{"compound": "a-InGaZnO4 at a low density of 5.53 g/cm³", "system": "In atom (bonded to 6 O; 3.78 Å from the defect) at an O vacancy holding two H (charge 0; as two H on metals; the missing O was bonded to 2 In and 2 Zn; nearest metals In at 2.0 Å, Zn at 2.2 Å, In at 2.3 Å, Zn at 2.5 Å and Zn at 3.5 Å)", "method": "r2SCAN", "remark": "such values missed their lab check, which had only other elements; a learned potential made the glass", "quadrupole coupling C_Q of ¹¹⁵In [MHz]": 140, "field-gradient asymmetry η": 0.40}
{"compound": "In2O3 in the amorphous state", "system": "In atom (neighbours O at 2.09, 2.23, 2.24, 2.34 and 2.58 Å; H at 1.83 Å; nearest metal In at 3.19 Å; 1.83 Å from the defect) at an O vacancy holding one H (charge -1; as H on metal; the missing O was bonded to 3 In; nearest metals In at 1.4 Å, In at 1.9 Å, In at 2.3 Å, In at 3.1 Å and In at 3.8 Å)", "method": "HSE06 on r2SCAN geometries", "remark": "such values missed their lab check, which had only other elements; a learned potential made the glass; metals trap two of the electrons, and in HSE06 such forms are almost never as stable as charge +1; the sign means little, as η is near 1", "quadrupole coupling C_Q of ¹¹⁵In [MHz]": 335, "field-gradient asymmetry η": 0.86}
{"compound": "amorphous In-Ga-Zn oxide (In:Ga:Zn = 3:1:2)", "system": "In atom (with a share of the trapped electrons; neighbours O at 2.15, 2.15, 2.20 and 2.54 Å; nearest metal Ga at 2.84 Å; 1.81 Å from the defect) at an O vacancy (charge 0; the missing O was bonded to 2 In and 1 Ga; nearest metals Ga at 1.5 Å, In at 1.8 Å, In at 2.5 Å, Ga at 3.4 Å and Zn at 3.5 Å)", "method": "LAK on r2SCAN geometries", "remark": "such values missed their lab check, which had only other elements; a learned potential made the glass", "quadrupole coupling C_Q of ¹¹⁵In [MHz]": -283, "field-gradient asymmetry η": 0.64}
{"compound": "amorphous In-Ga-Zn oxide (In:Ga:Zn = 10:1:1)", "system": "In atom (with a share of the trapped electrons; neighbours O at 2.12, 2.14, 2.15 and 2.21 Å; nearest metal In at 2.90 Å; 1.83 Å from the defect) at an O vacancy (charge 0; the missing O was bonded to 2 In and 1 Ga; nearest metals In at 1.7 Å, In at 1.8 Å, Ga at 2.2 Å, In at 3.6 Å and Zn at 3.8 Å)", "method": "r2SCAN", "remark": "such values missed their lab check, which had only other elements; a learned potential made the glass; it may ionize in a larger cell", "quadrupole coupling C_Q of ¹¹⁵In [MHz]": 162, "field-gradient asymmetry η": 0.60}
{"compound": "amorphous In-Ga-Zn oxide (In:Ga:Zn = 3:1:1)", "system": "In atom (with a share of the trapped electrons; neighbours O at 2.08, 2.11 and 2.14 Å; nearest metal In at 2.76 Å; 1.56 Å from the defect) at an O vacancy holding one H (charge -1; as H on metal; the missing O was bonded to 2 In and 1 Zn; nearest metals In at 1.6 Å, In at 2.1 Å, In at 2.2 Å, Zn at 2.6 Å and Zn at 3.1 Å)", "method": "HSE06 on r2SCAN geometries", "remark": "such values missed their lab check, which had only other elements; a learned potential made the glass; it may ionize in a larger cell; metals trap two of the electrons, and in HSE06 such forms are almost never as stable as charge +1", "quadrupole coupling C_Q of ¹¹⁵In [MHz]": 296, "field-gradient asymmetry η": 0.76}
{"compound": "amorphous In-Ga-O with In:Ga = 3:1", "system": "In atom (bonded to 6 O at 2.04 to 2.29 Å), quenched sample no. 1, free of defects", "method": "LAK on r2SCAN geometries", "remark": "such values missed their lab check, which had only other elements; a learned potential made the glass", "quadrupole coupling C_Q of ¹¹⁵In [MHz]": -208}
{"compound": "amorphous multicomponent oxide with In, Ga and Zn cations in a mole ratio of 2:2:1", "system": "In atom (bonded to 6 O; 2.86 Å from the defect) at interstitial H (charge -1; as a hydroxyl; nearest metals Ga at 2.4 Å, In at 2.6 Å, In at 2.6 Å, In at 2.6 Å and In at 2.9 Å)", "method": "LAK on r2SCAN geometries", "remark": "such values missed their lab check, which had only other elements; a learned potential made the glass; it may ionize in a larger cell; metals trap two of the electrons, and in HSE06 such forms are almost never as stable as charge +1; the sign means little, as η is near 1", "quadrupole coupling C_Q of ¹¹⁵In [MHz]": -127}
{"compound": "amorphous In-Zn oxide (In:Zn = 5:1)", "system": "In atom (bonded to 5 O at 2.07 to 2.27 Å) (the higher in coupling of 2 such), defect-free, quenched sample 2", "method": "r2SCAN with semicore states", "remark": "such values missed their lab check, which had only other elements; a learned potential made the glass", "quadrupole coupling C_Q of ¹¹⁵In [MHz]": 302}
{"compound": "amorphous In-Ga-Zn oxide (In:Ga:Zn = 5:1:6)", "system": "In atom (with a share of the trapped electrons; neighbours O at 2.16, 2.19 and 2.21 Å; nearest metal Zn at 2.64 Å; 3.49 Å from the defect) at interstitial H (charge -1; as a hydroxyl; nearest metals Zn at 2.4 Å, Zn at 2.5 Å, Zn at 2.5 Å, Ga at 2.7 Å and In at 2.8 Å)", "method": "r2SCAN", "remark": "such values missed their lab check, which had only other elements; a learned potential made the glass; it may ionize in a larger cell; metals trap two of the electrons, and in HSE06 such forms are almost never as stable as charge +1; includes a lasting rearrangement of the glass", "quadrupole coupling C_Q of ¹¹⁵In [MHz]": -228, "field-gradient asymmetry η": 0.55}
{"compound": "amorphous multicomponent oxide with In, Ga and Zn cations in a mole ratio of 4:1:1", "system": "In atom (bonded to 5 O and 1 H; to 6 O without the defect; 2.25 Å from the defect) at an O vacancy holding one H (charge +1; as H on metal; the missing O was bonded to 3 In and 1 Zn; nearest metals In at 2.0 Å, In at 2.2 Å, Zn at 2.3 Å, In at 2.4 Å and Zn at 3.2 Å)", "method": "r2SCAN", "remark": "such values missed their lab check, which had only other elements; a learned potential made the glass; the sign means little, as η is near 1", "quadrupole coupling C_Q of ¹¹⁵In [MHz]": -248, "field-gradient asymmetry η": 0.99}
{"compound": "amorphous multicomponent oxide with In, Ga and Zn cations in a mole ratio of 4:2:3", "system": "In atom (bonded to 5 O and 1 H; to 6 O without the defect; 2.00 Å from the defect) at an O vacancy holding one H (charge +1; as H on metal; the missing O was bonded to 2 In and 2 Zn; nearest metals In at 2.0 Å, Zn at 2.2 Å, In at 2.3 Å, Zn at 2.6 Å and In at 3.4 Å)", "method": "LAK on r2SCAN geometries", "remark": "such values missed their lab check, which had only other elements; a learned potential made the glass", "quadrupole coupling C_Q of ¹¹⁵In [MHz]": 141}
{"compound": "amorphous In-Ga-O with In:Ga = 1:1", "system": "In atom (bonded to 6 O; 3.89 Å from the defect) at an O vacancy (charge 0; the missing O was bonded to 1 In and 3 Ga; nearest metals In at 1.5 Å, Ga at 1.6 Å, Ga at 2.7 Å, Ga at 2.7 Å and Ga at 3.1 Å)", "method": "r2SCAN", "remark": "such values missed their lab check, which had only other elements; a learned potential made the glass; includes a lasting rearrangement of the glass", "quadrupole coupling C_Q of ¹¹⁵In [MHz]": -184, "field-gradient asymmetry η": 0.70}